DFT results

α-cristobalite SiO₂(101) terminated by 4.9 non-geminal single silanol groups per nm², reaction O-Cu(acac)* + H2O → O-Cu(OH)* + Hacac (co-reactant's ligand exchange; following O-H* + Cu(acac)2 → O-Cu(acac)* + Hacac; the grafted Cu is bonded to one O of the surface), 1.63 nm² slab cell | RPBE//r2SCAN+rVV10 (remark: r2SCAN+rVV10 missed its lab check on barriers; a higher saddle may lie on the way; the saddle may be that of another motion) | activation barrier (from the adsorbed state) 0.96 eV | transition-state energy (relative to the separated reactants) 0.71 eV | reverse barrier (from the adsorbed products) 0.10 eV | overall barrier (largest rise from any state to a later one, desorption included) 0.96 eV